Simulation summary

According to DFT-PBEsol, W3MoO12 [Cm] (at 2.5 GPa) has a cell volume per atom of 13.8 Å^3/atom.